Computed values

the reaction H2* → 2 H* on Ru(10-11) | harmonic transition-state theory on RPBE//rev-vdW-DF2 (remark: it probably has a faster way to split) | log10(k_f/s⁻¹) at 200 °C: 13.0 | log10(k_f/s⁻¹) at 300 °C: 13.0 | log10(k_f/s⁻¹) at 400 °C: 13.0 | log₁₀(k_−1/s⁻¹), reverse step, per site with θ = 1 for each reacting adsorbate, T = 300 °C: 7.2 | log10 of the reactive uptake coefficient per gas-surface collision at T = 300 °C: 0.0
aqueous conversion of [Cd(H2PO4)(H2O)5]⁺ (octahedral, singlet, ligand bound by 1 phosphoryl O, protonated at phosphoryl O ×2) to [Cd(H2PO4)(H2O)4]⁺ (octahedral, singlet, ligand bound by 2 phosphoryl O, protonated at phosphoryl O ×2), balanced by liquid water; ligand, in any protonation state: phosphate | ωB97M-V/SMD//B3LYP-D4 with no outer waters (remark: not checked against measurements) | Gibbs energy change under standard-state conditions at 25 °C: 7.0 kJ mol⁻¹
one Au atom on defect-free freestanding single-layer 1T-PtSe₂ | RPBE on r2SCAN+rVV10 geometries (remark: the same calculation in r2SCAN+rVV10 missed its lab check) | adsorption energy at the most stable site, relative to the isolated atom (positive = bound): 0.70 eV | transition-state energy for penetration relative to the free atom: 1.99 eV
CH₃C(CH)NCCHN(a) → CH₃C(CH)NC(a) + HCN(a), CoSi(100), Co/Si termination | harmonic transition-state theory on r2SCAN+rVV10//rev-vdW-DF2 (remark: the same calculation in rev-vdW-DF2 missed its lab check on barriers; the slab's lower magnetic state isn't used) | log10(k_f/s⁻¹) at 200 °C: 1.6 | log10(k_f/s⁻¹) at 300 °C: 3.7 | log10(k_f/s⁻¹) at 400 °C: 5.2 | log₁₀(k_−1/s⁻¹), reverse step, per site with θ = 1 for each reacting adsorbate, T = 300 °C: 4.0
the aqueous cleavage of the Si-Si bond of Si(SiH3)2(OH)-SiH3 (a cluster model of silicon) by NH3, 3 further explicit waters, etchant at 1 mol/L, direct path with no adduct | ωB97M-V/SMD//B3LYP-D4 (remark: this method missed its lab check; the change with temperature is unreliable) | free energy of activation ΔG_act (80 °C, max. rise from reactants or any prior minimum): 129.2 kJ mol⁻¹ | log10 of the Eyring rate constant per bond (s⁻¹) at 80 °C and 1 M etchant: -6.2
clean (100) facet of the cubic polymorph of TaN (distorted structure), surface Ta atom (bonded to 5 N, and to N and Si of the adsorbate; 0.4 Å below the adsorbate-free surface's top heavy atom) beside reacted SiH3(NiPr2) (split into C6H16NSi (on N and Ta) and H (on Ta)), coverage 0.65 per nm² | r2SCAN+rVV10 (remark: the thin slab distorts; the surface is metastable, as it has a lower form; other products may be lower) | shortest Ta–N bond length: 2.25 Å | longest Ta–N bond: 2.49 Å | Ta–N bond length to the adsorbate: 2.36 Å | Ta–Si bond length to the adsorbate: 2.73 Å
aqueous conversion of [Cu(CN)(H2O)3] (roughly tetrahedral, singlet, ligand bound by 1 C) to [Cu(CN)(H2O)] (linear, singlet, ligand bound by 1 C), balanced by liquid water; ligand, in any protonation state: cyanide | r2SCAN-D4/SMD//B3LYP-D4 with no outer waters (remark: not checked against measurements) | Gibbs energy change under standard-state conditions at 25 °C: 3.0 kJ mol⁻¹
HF₂⁻-mediated Ge–Si bond scission in the SiGe model cluster Ge(SiH₃)(OH)₂-SiH₃ in water, 3 further explicit waters, etchant at 1 mol/L, associative path | ωB97M-V/SMD//B3LYP-D4 (remark: this method missed its lab check; ωB97M-V's barriers for Ge and SiGe are far above those from measured etch rates) | gas-phase electronic energy term in the Gibbs free energy barrier ΔG‡ at 25 °C: -43.1 kJ mol⁻¹ | continuum solvation component of the Gibbs free energy barrier at 25 °C: 108.3 kJ mol⁻¹ | vibrational zero-point term in the activation Gibbs energy at T = 25 °C: 8.5 kJ mol⁻¹ | ΔH‡_thermal (25 °C, excl. ZPE): -3.4 kJ mol⁻¹ | entropic contribution (−TΔS‡) to the Gibbs free energy of activation at 25 °C: 61.3 kJ mol⁻¹
am-InGaZnO₄, O atom (bonded to 1 In and 2 Ga at 1.83 to 2.12 Å), defect-free, quenched sample 3 | DFT (r2SCAN) (remark: such values missed their lab check; a learned potential made the glass) | ¹⁷O quadrupole coupling C_Q (eQV_zz/h): 5.84 MHz | electric field gradient asymmetry parameter: 0.16
orthorhombic Zr₂Ni₃Si₄ [Cmce], r2SCAN structure, axes a < c < b | r2SCAN+SOC | Sharvin conductance per unit area through the (001) plane: 0.373 ×10¹⁵ S/m² | Sharvin conductance per unit area through the (100) plane: 0.436 ×10¹⁵ S/m² | Sharvin conductance per unit area through the (010) plane: 0.242 ×10¹⁵ S/m² | Sharvin conductance per unit area through the (110) plane: 0.426 ×10¹⁵ S/m² | Sharvin conductance per unit area through the (101) plane: 0.417 ×10¹⁵ S/m² | Sharvin conductance per unit area through the (011) plane: 0.356 ×10¹⁵ S/m²
dissociative electron attachment to gas-phase CrOCl yielding Cl⁻ and CrO | PBE0-D3(BJ)//ωB97X-D3(BJ) (remark: not checked against measurements) | thermodynamic threshold energy at 0 K: 0.73 eV
clean RuAl(110) slab, Cl atom (bonded to W, and to Ru of the surface; Cl-W 2.42 Å, Cl-surface Ru 2.44 Å) of intact adsorbed WOCl4, coverage 1.00 per nm² | r2SCAN ΔSCF on r2SCAN+rVV10 geometries (remark: its lab check passed, but had no case like this; at best metastable, as a reacted form is lower) | Cl 2p3/2 core-level binding energy relative to E_F (calibrated against one experimental peak): 198.59 eV
Mo(110), with half a layer of O in threefold hollows (2×1), surface Mo atom (bonded to H, O and 10 Mo, and to S of the adsorbate; 1.1 Å below the adsorbate-free surface's top heavy atom) beside reacted EtSH (split into C2H5S (on Mo) and H (on Mo)), coverage 0.89 per nm² | r2SCAN ΔSCF on r2SCAN+rVV10 geometries (remark: its lab check passed, but had no case like this; other products may be lower) | Mo 3d5/2 core-level binding energy relative to E_F (calibrated against one experimental peak): 228.14 eV | Mo 3d5/2 BE shift from the substrate signal: 0.24 eV | initial-state term of ΔE_B(Mo 3d5/2) relative to the substrate line: 0.34 eV | screening component of the substrate-referenced molybdenum 3d5/2 binding-energy shift: -0.10 eV
amorphous GaZnO_x (Ga/Zn = 1/1), O atom (bonded to 2 Ga and 1 Zn; 2.49 Å from the defect) at interstitial H (charge -1; as H on metal; nearest metals Zn at 1.6 Å, Ga at 2.2 Å, Ga at 2.4 Å, Ga at 2.9 Å and Ga at 3.0 Å) | HSE06 on r2SCAN geometries (remark: such values missed their lab check; a learned potential made the glass; usually not the lowest form at this charge) | ¹⁷O quadrupole coupling C_Q (eQV_zz/h): 5.10 MHz
gaseous GaMe(dmae), name: (2-dimethylaminoethoxo)(methyl)gallium | ωB97X-D3(BJ) | zero-point vibrational energy (ZPVE): 4.951 eV
surface decomposition of CH₄* to CH₃* + H* on the Al termination of Al₃Ti(110) | optB88-vdW//rev-vdW-DF2 (remark: the same calculation in rev-vdW-DF2 missed its lab check) | transition-state energy relative to the adsorbed reactant: 1.71 eV | apparent activation energy relative to the gas-phase reactant: 1.55 eV
the gas-phase insertion NbI5 + SiCl2 → Nb(SiCl2I)I4 | PBE0-D3(BJ)//ωB97X-D3(BJ) (remark: the same calculation in ωB97M-V missed its lab check on transition metals' reaction enthalpies; the bond is only partly broken in the product) | enthalpy change of the reaction at 298 K: -158.4 kJ mol⁻¹
amorphous Si3N4 with 4.3 NH2 and 4.3 NH per nm², reaction N-H* + Ru(EtCp)2 → N-Ru(EtCp)* + EtCpH (Ru(EtCp)2 = bis(ethylcyclopentadienyl)ruthenium) at a full inhibitor layer of butanoic acid (bound by nPrCOOH + NH2* → C4H7O2* + NH3; 4.3 per nm²), less one molecule per cell,, 1.16 nm² cell, gas at 10 Pa | transition-state theory on ωB97M-V//r2SCAN+rVV10 (remark: not checked against measurements; an unconfirmed saddle; its edge-sharing tetrahedra may be unusually reactive; one patch of a glass that a learned potential made; the slab has a lower form; with estimated vibrations) | Arrhenius activation energy of the reaction from the adsorbed state at 250 °C: 4.16 eV | common logarithm of the forward reaction rate coefficient (per second, from the adsorbed state) at 250 °C: -27.1 | log10 of the back-reaction rate constant in s⁻¹ at 250 °C: 0.4 | log10 of the reaction probability at 250 °C: -37.5
Cl/Si(100)-(2×1) with Cl-Si-Si-Cl dimers, etch step Cl2(g) → Cl (on the site's neighbour Si) + Cl (on the site's own Si), with the surface's Si-Si (the named bond) parted (the first reaction of Cl2 near the Si-Si dimer bond of (*O)(*Si)(*SiCl)SiCl; O inserted in one of its back bonds), 1.18 nm² cell | transition-state theory on RPBE//r2SCAN+rVV10 (remark: r2SCAN+rVV10 missed its lab check on barriers; another bond may react more easily) | log10 reaction rate (s⁻¹ per free site, from gas, 1 Torr, 25 °C): -18.1 | log10 reaction rate (s⁻¹ per free site, from gas, 1 Torr, 250 °C): -9.3 | log10 reaction rate (s⁻¹ per free site, from gas, 1 Torr, 600 °C): -4.4
wet-etch step in which HF in water breaks the Si-O bond of the SiO₂ cluster model Si(OSiH₃)(OH)F-OSiH₃, 3 further explicit waters, etchant at 1 mol/L, associative path | DLPNO-CCSD(T)/CBS//B3LYP-D4 plus ωB97M-V/SMD solvation (remark: this method missed its lab check; the change with temperature is unreliable) | log10 of the Eyring rate constant per bond (s⁻¹) at 80 °C and 1 M etchant: 2.7
orthorhombic IrSi [Pnma], jump of one host Ir atom into a neighboring Ir vacancy, 3.04 Å jump with fractional vector 0, -0.5, -0.41 | r2SCAN + a wind-force scattering model (remark: this method missed its lab check; the crystal distorts easily, so it may depend on the cell; may depend on the cell's size; its sign is often wrong in transition metals) | electromigration wind-force coefficient K, Z*_wind × ρ, with j parallel to the jump vector (negative = force in the direction of electron flow): 218 μΩ-cm | K (= Z*_w·ρ, I ∥ b, negative along the electron flow): 148 μΩ-cm | electromigration wind coefficient K, ρ × Z*_wind, with j ∥ c (negative = force in the direction of electron flow): 247 μΩ-cm
cubic AlAs [F4̄3m], antiphase boundary on (110), after sliding sideways from the ideal structure, under 2% tensile biaxial strain in the plane, repeated every 30 Å | DFT (r2SCAN) (remark: not checked against measurements) | theoretical band-gap shrinkage: 0.512 eV | VBM shift relative to the perfect crystal: 0.428 eV | conduction-band-edge shift with respect to the defect-free crystal, ΔE_CBM: -0.085 eV
rutile TiO2 with 1 Be for Ti and 1 interstitial Be in 8 formula units, lowest arrangement found, stress-free, space group P1, the ideal rutile cell's axes a ≤ b | PBEsol on r2SCAN+rVV10 geometries (remark: not checked against measurements; the rutile cell is partly reconstructed) | site-averaged aa component of the O Born effective charge tensor: -2.80 e | avg. O Born effective charge (BEC, bb component): -2.76 e | Born effective charge along c averaged over all O ions: -3.25 e
amorphous In-Ga-Zn oxide (In:Ga:Zn = 1:1:4), 12 Ga atoms, defect-free, quenched sample 1 | DFT (r2SCAN) (remark: not checked against measurements; a learned potential made the glass) | standard deviation of per-atom Ga 1s binding-energy shifts in the initial-state approximation: 0.20 eV | lowest initial-state Ga 1s core-level shift (CLS) with respect to the mean binding energy: -0.27 eV | initial-state E_B,max − ⟨E_B⟩ for the Ga 1s level of these atoms: 0.35 eV
Na2CdSn [P63/mmc], r2SCAN structure | HSE06 + Boltzmann transport with a constant mean free path (remark: not checked against measurements; its Fermi surface is small, so slight doping could change this greatly) | transverse orbital magnetoresistance Δρ/ρ at Bλ = 100 T nm (averaged over three axes): 8.8 % | transverse orbital magnetoresistance Δρ/ρ at Bλ = 1000 T nm (averaged over three axes): 260 % | longitudinal orbital MR ratio [ρ(B) − ρ(0)]/ρ(0) at Bℓ = 100 T nm, three-axis mean: 0.33 % | longitudinal orbital MR ratio [ρ(B) − ρ(0)]/ρ(0) at Bℓ = 1000 T nm, three-axis mean: 4.3 %
adsorbate layer of (CH₃)₃CN on Al₃Ta(110) with Al termination, 1.4 nm² cell | r2SCAN+rVV10//rev-vdW-DF2 (remark: not checked against measurements; the surface itself rearranges; may be far too high, as forms that rebuild the surface were set aside) | adlayer energy of formation normalized per adsorbate, 5.0 adsorbates per nm², reference gases CH₄, NH₃ and H₂: 3.60 eV
clean MgO(100) slab, C atom (bonded to H and 2 O, and to O of the surface) of intact adsorbed HCOOH, coverage 0.71 per nm² | r2SCAN ΔSCF on r2SCAN+rVV10 geometries (remark: at best metastable, as a reacted form is lower) | C 1s core-level binding energy (CLBE, from the surface's pre-adsorption vacuum level, aligned to one measured peak): 293.22 eV
perovskite LaErO₃ | r2SCAN+rVV10 with PBEsol's Born charges and ε∞ | static relative permittivity (at 0 K): 34
orthorhombic Ca₂MgPt₂ [Immm] | RPBE (remark: not checked against measurements) | a-axis Drude plasma energy squared: 25.6 eV² | ħ²ω_p² (Drude, E ∥ b): 28.4 eV² | squared Drude plasma frequency (ħω_p)² along c: 16.5 eV²
GaAs (F-43m) with Si replacing 3.12% of the Ga atoms (6.9×10²⁰ cm⁻³), periodic array of neutral dopants, at the undoped r2SCAN lattice, no spin-orbit coupling | HSE06 on r2SCAN geometries (remark: not checked against measurements) | VBM shift upon doping, with host-core alignment: -0.059 eV | unfolded spectral weight of the valence band maximum: 99 % | silicon character of the valence band edge: 0.4 % | ΔE_CBM (doped minus undoped, host cores aligned): -0.136 eV | unfolded spectral weight of the conduction band minimum: 88 % | Si character at the bottom of the conduction band: 4.4 %
substitutional Ru impurity at a lattice site 1.5 Å beneath the (100) surface of W | rev-vdW-DF2 (remark: this method missed its lab check on pure metals) | substitution energy of Ru for W relative to bulk Ru and bulk W: 0.59 eV | energy of segregation from the corresponding site 4.6 Å deep to this site (negative if favorable): 0.02 eV
a shorted capacitor of wurtzite Zn0.67Mg0.33O (0001) between Ti-ended TiN(111) electrodes, 8 cation planes thick, ordered alloy with zigzag chains of the rarer cation, rock-salt TiN strained to fit the film, single domain | RPBE on r2SCAN+rVV10 geometries (remark: the same calculation in HSE06 missed its lab check; the electrode is strained by up to 6.1%; an interface reacted; carriers spilled into the film in r2SCAN+rVV10, so barriers and fields reflect a pinned band edge, not the interface) | n-type Schottky barrier with polarisation pointing away from the interface: -1.16 eV | conduction-band offset from the electrode Fermi level (P toward the interface): 0.23 eV | hole injection barrier at the electrode from which the polarization points away: 2.97 eV | p-type SBH (polarization into the interface): 1.57 eV